DFT results

LaYSc₆ (space group P6̄m2); PET-OMat-S (machine-learned potential); elastic constant C44: 22.44 GPa; Poisson's ratio (Hill average): 0.290
CoAu₂AgIn (space group P3m1); PET-OMat-S (machine-learned potential); elastic constant C44: 24.08 GPa; Poisson's ratio (Hill average): 0.418; longitudinal speed of sound in a polycrystal: 3.064 km/s; transverse speed of sound in a polycrystal: 1.150 km/s; elastic Debye temperature: 145.4 K
Sc₃Pd₂ (space group P4/mmm); SevenNet-0 (machine-learned potential); elastic constant C44: 18.21 GPa; Poisson's ratio (Hill average): 0.421; longitudinal speed of sound in a polycrystal: 4.148 km/s; transverse speed of sound in a polycrystal: 1.534 km/s; elastic Debye temperature: 192.6 K
Sc₃Pd₂Cu (space group P3̄m1); MACE-MPA-0 (machine-learned potential); elastic constant C44: 34.27 GPa; Poisson's ratio (Hill average): 0.321; longitudinal speed of sound in a polycrystal: 4.663 km/s; transverse speed of sound in a polycrystal: 2.394 km/s; elastic Debye temperature: 305.0 K